Crystal & Space group & Case & Functional & Remark & Result & experiment \\
\hline
lead-tin yellow type I (Pb2SnO4) & P4_2/mbc & (110) slab & r2SCAN+rVV10 & - & valence band maximum below the vacuum level 5.01 eV & - \\
SrZr2O5 & Cmcm & - & r²SCAN & - & net spin moment 0.00 Bohr magnetons per atom & - \\
Cd4BeSe5 & I-4 & temperature: 300, mass of: Cd, mass: 200.6 & Boltzmann equation in PET-MAD, on a structure that the potential relaxed and DFT didn't, with Cd's mass set to 200.6 & - & mean phonon thermal conductivity at room temperature from ML-potential Boltzmann transport with mass substitution on one element 3.60 W m-1 K-1; phonon thermal conductivity κph in the best heat-conducting direction at room temperature with the mass of one atomic species altered (Boltzmann transport, machine learning interatomic potential) 3.63 W m-1 K-1; lowest directional κL at room temperature from the phonon Boltzmann transport equation using a machine-learning interatomic potential, with one element's mass modified 3.53 W m-1 K-1; κL,max/κL,min at room temperature with the mass of one element altered (MLIP, BTE) 1.03; isotopically pure κ_lat at room temperature (orientational average, phonon BTE, machine-learned force field, mass substitution on one element) 3.69 W m-1 K-1; phonon ⟨Γ/ω⟩ at room temperature (MLIP, BTE, modified mass for one element) 1.40 % & - \\
MgHgGe2P4 & I-4 & (116) surface & r²SCAN & - & γ_surf 0.77 J m-2 & - \\
MnCo5Al4 & P4/mmm & - & r²SCAN & - & spectral bandwidth of optical hyperbolicity 0.00 eV; CIELAB chroma 1; CIE 1976 lightness (L*) 73; a* (redness/greenness) 1; b* 0.0; smallest principal plasma frequency ħω_p 2.52 eV & - \\
DyAlO3 & Pnma & - & PBE0, of the electrons alone, at long wavelengths & - & birefringence δ 0.028; refractive index 1.929 & - \\
HgSb4Te7 & P-3m1 & - & HSE06+D3 & - & computed VBM–CBM gap 0.00 eV & - \\
CaZn2As2 & P-3m1 & - & evGW0 & - & computed VBM–CBM gap 1.55 eV & - \\
PaSc & P4/mmm & - & r2SCAN+rVV10 & the magnetic order is undecided & highest magnetic moment on any atom 0.40 Bohr magnetons; magnetisation μ0M 0.00 T; magnitude of the spin polarization at the Fermi level 0.00 %; lowest energy among non-FM spin configurations, referenced to FM -3 meV per magnetic atom & - \\
β-GaSe & P63/mmc & - & r2SCAN's bands fitted to HSE06's (with spin-orbit coupling) & - & SOC-included HSE06 gap of the input bands 1.72 eV & - \\
rock-salt YN & Fm-3m & - & r²SCAN & - & computed Kane energy at the minimum direct band gap 3.36 eV; computed optical absorption edge minus bandgap 0.40 eV & - \\
Ta4CoAs & I422 & pair: As Co & a learned potential & - & lowest two-atom swap energy from a machine-learned potential (MLIP-relaxed cells, no DFT relaxation) 0.13 eV; machine-learned potential energy difference, lowest competing ordering minus the given structure, in cells relaxed by that potential and not by DFT (smallest cells, or any size if clearly below that structure) -28 meV per atom & - \\
ternary skutterudite Ge3Ir2S3 & R-3 & - & r²SCAN & - & E_f -0.59 eV atom⁻¹ & - \\
Si2Se(110) surface & Cmcm & - & r²SCAN & perhaps lowered by a distortion & γ_surf 0.48 J m-2 & - \\
Fe2P-type Ni2P & - & - & r²SCAN & - & E_f -0.49 eV atom⁻¹ & formation enthalpy = -44 kcal/mol (298 K) \\
La3CoZn(20-1) surface & C2/m & no spin & r²SCAN & - & γ_surf 0.80 J m-2 & - \\